Calculated properties

At the HSE06 level, V_O near the a-Al2O3/bixbyite-In2O3(001) interface (depth into In2O3 (bixbyite) from interface 1: 0.0 Å) (remark: one site in one model; shallow levels aren't counted) shows a stable charge with the Fermi level at the VBM of bixbyite In2O3 of 2 e and a stable charge with the Fermi level at the CBM of bixbyite In2O3 of 0.00 e.